Simulation summary

Task: estimate the PET-OMAD-S (machine-learned potential) result for Sc$_{2}$Sb$_{2}$SeS (P4mm).
Answer: mixing energy relative to ScSbS and ScSbSe in the P4/nmm structure 9.577 meV per atom